First-principles data

rutile GeO₂
functional: a thermal average over PBEsol's bands (fitted to HSE06's)
HSE06 conductivity effective mass of electrons: 0.276 m₀